Calculated properties

| Compound | System | Theory | Remark | ⁷¹Ga quadrupole coupling constant (C_Q) [MHz] |
|---|---|---|---|---|
| InGaZnO4 in the amorphous state | Ga atom (bonded to 6 O; 3.82 Å from the defect) at interstitial H (charge -1; as a hydroxyl; nearest metals Ga at 2.3 Å, Ga at 2.4 Å, Ga at 2.7 Å, Zn at 2.7 Å and Zn at 2.7 Å) | LAK on r2SCAN geometries | such values missed their lab check; a learned potential made the glass; the structure isn't a minimum in HSE06; it may ionize in a larger cell; metals trap two of the electrons, and in HSE06 such forms are almost never as stable as charge +1; includes a lasting rearrangement of the glass | -15.9 |